clean, stepped (001) surface of silicon (2×1, SB steps, rebonded edge), reaction PH3(g) → PH2* + H* (dissociative adsorption) at two neighbouring rebonded atoms at a step's foot (bare Si and bare Si), periodic surface cell, 4.73 nm² | r2SCAN+rVV10 (remark: not checked against measurements; other bonds change too; the steps were kept buckled, though a level form with spins is lower in some methods) | reactant adsorption energy (negative if bound): -1.35 eV
hydroxylated low-cristobalite SiO2(101) with 4.9 non-geminal silanols per nm², etch step F2(g) → F (near the surface, with no covalent bond to it) + F (on the site's own Si), with none of the surface's bonds parted, where F isn't free, but shares its unpaired electron with O, 2.1 Å away (the first reaction of F2 near the Si-O back bond of (*O)3SiF), 1.63 nm^2 surface supercell | RPBE//r2SCAN+rVV10 (remark: not checked against measurements) | reactant adsorption energy before reaction (negative means binding): 0.07 eV